Computed values

compound; symmetry; theory; result; measured
LiPd2Ti; Fm-3m; DFT (r2SCAN); formation energy -0.52 eV/atom; -
CuMg2O3(012) slab; P21/c; r2SCAN+U+rVV10; ionization potential 4.73 eV; -
AgKO4SiZn; Pc; hybrid DFT (HSE06); calculated band gap 3.27 eV; -
CrO5Pa; Pbcm; DFT (r2SCAN); mass that the first step gives off as O2 1.5 %; -
CrO8SbV; C2221; r2SCAN+rVV10; magnetic moment 0.00 μB/atom; -
Al2Mo3O12; Pbcn; hybrid DFT (HSE06); calculated band gap 5.43 eV; -
CMn2; I4/m; DFT (r2SCAN); bulk modulus 98 GPa; -
Be31BiInTe31; R3m; DFT (r2SCAN); "density 5.11 g/cm³; energy above competing phases 21 meV/atom; cohesive energy 3.44 eV/atom"; -
B3In4Mn12; Im-3m; DFT (r2SCAN); magnetic moment 2.17 μB/atom; -
wolframite-type MnO4W; -; hybrid DFT (HSE06); "calculated least direct gap 3.63 eV; density 7.23 g/cm³; energy above competing phases -82 meV/atom"; density 7.2 g/cm³ (huebnerite, mineral, from specific gravity)
Fe9LaSi4(001) slab; I4/mcm; DFT (r2SCAN); work function 3.21 eV; -
F4K2Sn; Cc; DFT (r2SCAN); bulk modulus 23 GPa; -